Calculated properties

At the phonons alone in PBEsol, at 300 K level, LiMg3Pb2 [No. 224] shows an electron mean free path at 300 K of 6.4 nm.
At the the Boltzmann equation for a metal (on r2SCAN's electron-phonon coupling, with PBEsol's spin-orbit correction) level, Hf3N4Sc [No. 221] shows an electron mean free path at 300 K of 6.5 nm, a resistivity due to electron-phonon scattering at 300 K of 12.71 μΩ cm, a r2SCAN resistivity of a square wire of width 8 nm at 300 K, including any spin-orbit correction of 20.0 μΩ cm, a r2SCAN Drude scattering time τ of electrons at 300 K, including any SOC correction of 6.0 fs, a maximum-to-minimum directional resistivity ratio from r2SCAN with any spin-orbit coupling correction of 1.00 and a lowest principal value of ρ_e-ph at 300 K from r2SCAN with any correction for spin-orbit interaction of 12.71 μΩ cm.
According to phonons alone in r2SCAN, at 300 K, α-CNb2 [No. 62] has an electron mean free path at 300 K of 12.8 nm and a resistivity due to electron-phonon scattering at 300 K of 36.46 μΩ cm. In experiments on CNb2 (hcp, P63/mmc), the resistivity is 65 μΩ cm (298 K).
At the the Boltzmann equation for a metal (on r2SCAN's electron-phonon coupling, with PBEsol's spin-orbit correction) level, InPtY [No. 189] shows an electron mean free path at 300 K of 4.62 nm, a resistivity due to phonon scattering at 300 K, calculated with the r2SCAN functional and any correction for spin-orbit interaction of 50.55 μΩ cm, a r2SCAN resistivity of a square wire of width 8 nm at 300 K, including any spin-orbit correction of 34.7 μΩ cm, a r2SCAN Drude scattering time τ of electrons at 300 K, including any SOC correction of 8.1 fs, a maximum-to-minimum directional resistivity ratio from r2SCAN with any spin-orbit coupling correction of 2.55 and a lowest principal value of ρ_e-ph at 300 K from r2SCAN with any correction for spin-orbit interaction of 30.07 μΩ cm.
At the phonons alone in PBEsol, at 300 K level, Ru3W [No. 194] shows an electron mean free path at 300 K of 3.9 nm.
At the phonons alone in PBEsol, at 300 K level, N5Sc4Ta [No. 71] shows an electron mean free path at 300 K of 6.7 nm.
At the phonons alone in r2SCAN, at 300 K level, Nb2InC MAX phase [P63/mmc] shows an electron mean free path at 300 K of 6.6 nm and a resistivity due to electron-phonon scattering at 300 K of 24.16 μΩ cm.
At the phonons alone in r2SCAN, at 300 K level, Al3CaPd [No. 107] shows an electron mean free path at 300 K of 10.4 nm and a resistivity due to electron-phonon scattering at 300 K of 11.59 μΩ cm.
According to phonons alone in PBEsol, at 300 K, Zr4Zn2O [C2/m] has an electron mean free path at 300 K of 1.8 nm.
At the phonons alone in r2SCAN, at 300 K level, PdY [No. 63] shows an electron mean free path at 300 K of 8.7 nm.
At the phonons alone in PBEsol, at 300 K level, Al3Ho4Li [No. 139] shows an electron mean free path at 300 K of 8.8 nm.
At the the Boltzmann equation for a metal (on r2SCAN's electron-phonon coupling, with PBEsol's spin-orbit correction) level, CsPd2Sb [No. 59] shows an electron mean free path at 300 K of 12.7 nm, a resistivity due to phonon scattering at 300 K, calculated with the r2SCAN functional and any correction for spin-orbit interaction of 23.14 μΩ cm, a r2SCAN resistivity of a square wire of width 8 nm at 300 K, including any spin-orbit correction of 20.4 μΩ cm, a r2SCAN Drude scattering time τ of electrons at 300 K, including any SOC correction of 16.2 fs, a maximum-to-minimum directional resistivity ratio from r2SCAN with any spin-orbit coupling correction of 82.09 and a lowest principal value of ρ_e-ph at 300 K from r2SCAN with any correction for spin-orbit interaction of 12.11 μΩ cm.
At the phonons alone in PBEsol, at 300 K level, C6Hf5Ta [No. 12] shows an electron mean free path at 300 K of 13.3 nm.
According to phonons alone in r2SCAN, at 300 K, Ag6SnZn [No. 38] has an electron mean free path at 300 K of 13.4 nm.
According to the Boltzmann equation for a metal (on r2SCAN's electron-phonon coupling, with PBEsol's spin-orbit correction), Hf5NiSb3 [No. 193] has an electron mean free path at 300 K of 4.4 nm, a resistivity due to electron-phonon scattering at 300 K of 49.39 μΩ cm, a r2SCAN resistivity of a square wire of width 8 nm at 300 K, including any spin-orbit correction of 29.0 μΩ cm, a r2SCAN Drude scattering time τ of electrons at 300 K, including any SOC correction of 11.1 fs, a maximum-to-minimum directional resistivity ratio from r2SCAN with any spin-orbit coupling correction of 4.90 and a lowest principal value of ρ_e-ph at 300 K from r2SCAN with any correction for spin-orbit interaction of 23.19 μΩ cm.
At the phonons alone in PBEsol, at 300 K level, MoNb2Ti3 [No. 11] shows an electron mean free path at 300 K of 1.9 nm.